Task: estimate the DFT (r2SCAN) result for HfTa3Pd2Sb6 (Fmm2).
Answer: formation energy -0.23 eV per atom

Q: What does MS-B86bl give for TaMoPd2 (Cmmm)?
A: The formation energy is -0.21 eV per atom.

Q: What does SOGGA give for AuGeSb (P3m1)?
A: The volume is 21.0 Å³ per atom.

Task: estimate the hybrid DFT (HSE06) result for B19 VPt.
Answer: formation energy -0.62 eV per atom

Task: estimate the DFT (PBEsol) result for Ga₃AlN₂P₂ (Cm) (remark: doubtful: the gap is so narrow that the bands may be crossed or inverted).
Answer: theoretical band gap 0.08 eV

Q: What does DFT (PBEsol) give for Cd₂MgZnS₂Se₂ (Pm)?
A: The bulk modulus is 58 GPa.

Task: estimate the hybrid DFT (HSE06) result for NiPdIn₂ (P4/mmm).
Answer: theoretical band gap 0.00 eV

Task: estimate the DFT (PBEsol) result for SrMnGe (P4/nmm) (+1% uniaxial strain along [001]).
Answer: theoretical band gap 0.00 eV

Q: What does DFT (PBEsol) give for Na2CdS2 (P3m1) (remark: without LO-TO splitting)?
A: The highest zone-center phonon is 305 cm⁻¹.

Q: What does TASK give for Y₂Se₂Te (P3̄m1) (on the lattice of Y2S2Te)?
A: The theoretical band gap is 2.16 eV.

Q: What does DFT (r2SCAN) give for Na2AsPS4 (P1) (-1% uniaxial strain along [001])?
A: The volume is 23.3 Å³ per atom.

Task: estimate the DFT (r2SCAN) result for Na₂TlPO₄ (I4̄2m).
Answer: electron effective mass 0.67 electron masses